Ta$_{4}$VTi$_{5}$ (P4/mmm) by DFT-PBEsol → elastic constant C33 173.9 GPa, elastic constant C44 31.35 GPa, Poisson's ratio (Hill average) 0.426, longitudinal speed of sound in a polycrystal 4.279 km/s, transverse speed of sound in a polycrystal 1.533 km/s, elastic Debye temperature 203.9 K
Ti$_{2}$Au$_{4}$Cd$_{3}$ (P$\bar{3}$m1) by DFT-PBEsol → elastic constant C33 201.9 GPa, elastic constant C44 29.14 GPa, Poisson's ratio (Hill average) 0.391, longitudinal speed of sound in a polycrystal 3.652 km/s, transverse speed of sound in a polycrystal 1.544 km/s, elastic Debye temperature 199.8 K